Calculated properties

Task: estimate the binary-encounter-Bethe (BEB) theory on Hartree-Fock orbitals with an ωB97M-V threshold result for gaseous SiMe(NEt2) (name: (diethylamido)(methyl)silicon) (remark: not checked against measurements).
Answer: total electron-impact ionization cross section at 50 eV 18.3 Å², total electron-impact ionization cross section at 70 eV 19.2 Å², total electron-impact ionization cross section at 100 eV 18.5 Å², total electron-impact ionization cross section at 200 eV 14.4 Å², total electron-impact ionization cross section at 500 eV 8.36 Å² and total electron-impact ionization cross section at 1000 eV 5.04 Å²

Q: What does binary-encounter-Bethe (BEB) theory on Hartree-Fock orbitals with an ωB97M-V threshold give for gaseous Ru(PhEt)(cod) (name: (1,5-cyclooctadiene)(ethylbenzene)ruthenium) (remark: not checked against measurements; Hartree-Fock's electronic state may differ from DFT's)?
A: The total electron-impact ionization cross section at 50 eV is 41.5 Å², the total electron-impact ionization cross section at 70 eV is 43.9 Å², the total electron-impact ionization cross section at 100 eV is 42.7 Å², the total electron-impact ionization cross section at 200 eV is 33.9 Å², the total electron-impact ionization cross section at 500 eV is 19.9 Å² and the total electron-impact ionization cross section at 1000 eV is 12.1 Å².